Compound & Space group & System & Method & Remark & Result \\
\hline
SnGe$_4$ & #160 & - & optB88-vdW & doubtful: it includes the strain energy of another functional's geometry & heat of formation 0.05 eV atom⁻¹ \\
SrCaPb$_2$TeSe$_2$S & #6 & - & GW (G0W0 from r²SCAN) & - & calculated E$_{gap}$ 2.35 eV \\
CuNO3 & R-3c & - & TASK & - & calculated E$_{gap}$ 0.82 eV \\
Ag$_2$CdSiS$_2$Se$_2$ & #42 & - & DFT-r2SCAN & - & calculated minimum direct energy gap 1.126 eV \\
NaMgPO$_4$ (sodium magnesium phosphate) & #82 & under an applied pressure of 20 GPa & PET-OMat-S (machine-learned potential) & - & lowest optical phonon frequency at Γ (imaginary shown as negative) 144.8 1/cm \\
Mg$_2$CdHg$_4$Se$_7$ & #160 & - & HSE12s & - & calculated E$_{gap}$ 0.68 eV \\
TiVN & P4/nmm & - & RPA@r²SCAN & - & heat of formation -1.21 eV atom⁻¹ \\
HgBe4STe4 & R3m & - & DFT-PBEsol & - & hole effective mass m$_h$* harmonically averaged over directions 0.295 m₀; arithmetic mean of the Voigt and Reuss shear moduli 29.49 GPa; Young's modulus (Voigt–Reuss–Hill average) 75.61 GPa; C$_{11}$ 93.87 GPa; C$_{12}$ 36.32 GPa \\